Calculated properties

r²SCAN+rVV10 gives NaIn3Se3 (Pnnm) a bulk modulus B0 of 32 GPa.

r2SCAN gives LiCu2Al (Fm-3m) a heat of formation of -0.21 eV per atom.

r²SCAN+U predicts that Ni2Mo3O12 (C2/c) has a bulk modulus B0 of 36 GPa.

RPBE predicts that the (0001) surface of Ir2Cu3 (P-3m1) (slab: large) has an adsorption energy of atomic oxygen at the GGA-RPBE level of 0.71 eV, a RPBE adsorption energy of CO of -0.60 eV and a RPBE adsorption energy difference ΔE_O − ΔE_CO of 1.31 eV.

r²SCAN+rVV10 gives Y4Ag2Sb (I-42d) a magnetic moment per atom of 0.00 Bohr magnetons per atom.

r²SCAN+rVV10 gives Sr2HgBi (P4/mmm) a volume of 32.7 Å³/atom.

r2SCAN gives Zr4Co7Si6 (Im-3m) a volume of 13.4 Å³/atom.

r2SCAN predicts that K5Na24 (P-3m1) has a density of 0.97 g cm⁻³, a decomposition energy (negative if stable) of 19 meV per atom, a cohesive energy per atom of 1.02 eV per atom and a DOS at EF of 0.51 per eV per atom.